Computed values

I adatom on Ir(111) with 2.5 Me-amd per nm² preadsorbed, 1.61 nm² cell, Me-amd: N,N'-dimethylacetamidinate by optB88-vdW//rev-vdW-DF2 (remark: the same calculation in rev-vdW-DF2 missed its lab check on clean surfaces; the clean surface's cell may differ in width) => E_ads − E_ads(clean surface), positive if weaker 0.09 eV
Ru(cymene)(tmm) adsorbed on Ru(0001) precovered with 1.9 tmm per nm², 1.59 nm² cell, cymene: p-cymene, tmm: trimethylenemethane by optB88-vdW//rev-vdW-DF2 (remark: the same calculation in rev-vdW-DF2 missed its lab check on clean surfaces; it binds differently on the clean surface) => E_ads − E_ads(clean surface), positive if weaker 0.45 eV
N2 adsorbed on Mo(110) precovered with 1.1 PhMe per nm², cell cross-section 1.75 nm^2 by optB88-vdW//rev-vdW-DF2 (remark: the same calculation in rev-vdW-DF2 missed its lab check on clean surfaces; the clean surface's cell may differ in width) => E_ads − E_ads(clean surface), positive if weaker -0.01 eV